Simulation summary

Q: What does DFT-PBEsol give for a single silver adatom at an A-type step, with its square microfacet, on Ir(111) (remark: the same calculation in r2SCAN+rVV10 missed its lab check on barriers)?
A: The terrace migration energy for hopping, upper terrace is 0.119 eV, the barrier to adatom hopping along the ascending step edge, on the lower terrace side is 0.417 eV, the step-descent barrier by hopping, from the upper step edge is 0.172 eV and the step-edge (Ehrlich–Schwoebel) barrier for interlayer hopping, descent saddle minus terrace saddle is 0.038 eV.